Computed values

- NaMoO$_2$ [P$\bar{1}$]: r²SCAN+U volume 10.6 Å³ per atom
- Rb$_3$Te$_2$S [P$\bar{6}$2m]: r²SCAN+rVV10 magnetic moment 0.00 μB per atom
- KOs$_2$B$_2$ [I4/mmm]: r2SCAN formation energy 0.00 eV per atom
- Ca$_3$Bi$_2$ (calcium bismuthide) [P$\bar{3}$m1]: r²SCANh magnetic moment 0.00 μB per atom
- MoRe$_2$Se$_4$ [P$\bar{1}$]: r²SCAN with spin-orbit coupling band gap with spin-orbit coupling in r2SCAN 1.26 eV
- NaHS (sodium hydrosulfide) [P2$_1$/m]: G0W0 with the Bethe-Salpeter equation (from r²SCAN) computed optical gap by G0W0 and the Bethe-Salpeter equation 5.10 eV, energy of the lowest direct exciton by G0W0 and the Bethe-Salpeter equation 5.10 eV, computed binding energy of the exciton that the optical gap counts 0.76 eV
- Cs$_4$Au$_3$F$_{13}$ [I$\bar{4}$m2]: r2SCAN density 4.68 g/cm³, cohesive energy 3.23 eV/atom
- Cr2TeO6 [P42/mnm]: r²SCAN+U computed band gap 2.15 eV
- Cu$_2$SnBr$_3$Cl$_3$ [R3]: HSE06 volume 29.5 Å³ per atom
- TiCrGeC [P6$_3$mc]: r2SCAN magnetic moment 0.00 μB per atom
- Rb2PtCl5 [P4/mmm]: r²SCAN+rVV10 formation energy -1.56 eV per atom
- cubic Na3SbSe4 [I-43m]: r2SCAN formation energy -0.88 eV per atom
- LiZn$_2$AlS$_4$ [I$\bar{4}$2m]: r2SCAN density 3.11 g/cm³, energy above competing phases 6 meV/atom, cohesive energy 3.71 eV/atom
- eitelite Na$_2$Mg(CO$_3$)$_2$: HSE06 computed least direct gap 6.68 eV
- Y5Fe2O12 [C2/m]: PBE+U formation energy -3.04 eV per atom
- BaZn(CO$_3$)$_2$ [R$\bar{3}$c]: r²SCANh formation energy -2.01 eV per atom
- Fe36B11 [Pm]: r2SCAN (remark: the magnetic order is undecided) largest atomic moment 2.80 μB, magnetisation 2.13 T, size of the spin polarisation at Fermi level 33 %
- Na$_5$Fe$_3$Ru$_2$O$_{10}$ [C2/m]: r2SCAN (remark: the magnetic order is undecided) largest atomic moment 3.89 μB, magnetisation 0.00 T, size of the spin polarisation at Fermi level 0.0 %, lead of parallel spins over the best other order -1 meV per magnetic atom
- Na$_3$WCl$_6$ [P$\bar{3}$1c]: r2SCAN computed least direct gap 2.42 eV
- LuAcBe$_2$Si$_2$ [P6$_3$/mmc]: r2SCAN formation energy -0.56 eV per atom
- Li$_4$Ni$_5$O$_{10}$ [C2/m]: r²SCAN+U volume 8.8 Å³ per atom
- Nb$_2$VCoP$_2$ [Pmc2$_1$]: r2SCAN magnetic moment 0.00 μB per atom
- SrCrO$_2$ [P4/mmm], start: r²SCAN: G₀W₀@r²SCAN band gap by G0W0 from r2SCAN 1.08 eV, least direct gap within one spin by G0W0 from r2SCAN 1.53 eV, splitting of the conduction edge between the spins by G0W0 from r2SCAN 0.00 eV, splitting of the valence edge between the spins by G0W0 from r2SCAN 0.00 eV
- Ba$_2$ScPuO$_6$ [Fm$\bar{3}$m]: r2SCAN energy given off on taking up CO2 1.95 eV per molecule, mass that the first step takes up as CO2 10.0 %